Calculated properties

* amorphous In-Ga-Zn oxide (In:Ga:Zn = 1:1:2), O atom (bonded to 1 In and 2 Zn; 2.83 Å from the defect) at an O vacancy holding one H (charge +1; as H on metal; the missing O was bonded to 2 Ga and 1 Zn; nearest metals Ga at 1.7 Å, Zn at 2.1 Å, Ga at 2.4 Å, Zn at 3.5 Å and Zn at 3.6 Å): LAK on r2SCAN geometries (remark: such values missed their lab check; a learned potential made the glass) nuclear quadrupole coupling constant C_Q of ¹⁷O 3.17 MHz
* B3 (zinc blende) Al0.67Sc0.33N with 2.08% of the anion sites substituted by P, stress-free, Al32Sc16PN47 SQS supercell, one configuration: HSE06 on r2SCAN+rVV10 geometries (remark: this method missed its lab check) calculated electronic band gap (counting any defect levels) 3.3 eV
* hexagonal La2O3, substitutional silicon impurity at the lanthanum site neighboring an oxygen monovacancy (SiLa–VO), charge 0, spin 1/2, on the O site with 4 La at a mean 2.39 Å, about Cs symmetry, nucleus: La with 7 O at 2.33 to 2.77 Å, 3.85 Å from the atom with the most spin, mean of 2 alike: HSE (remark: hardly checked against measurements for such a metal; this charge is never the stable one; the orbital term is left out, and may be large; the isotropic part lacks core polarization) smallest-magnitude principal value of the HFC tensor A(¹³⁹La) 15.9 MHz, middle eigenvalue of the ¹³⁹La hyperfine interaction tensor (ordered by absolute value) 16.8 MHz, ¹³⁹La A-tensor principal component (largest in magnitude) 17.2 MHz
* Si2CN4 [Aea2], substitutional iridium impurity at the silicon site (IrSi): r2SCAN with HSE06 band edges (remark: spin-orbit coupling matters here, and is left out; less sure for a partly filled d or f shell; an unsure finite-size correction; the carriers may be the host's own; a charge may not be stable; the host's gap may be too narrow) (2-/3-) defect level above the top of the valence band 4.76 eV, (2-/3-) defect level below the bottom of the conduction band 1.01 eV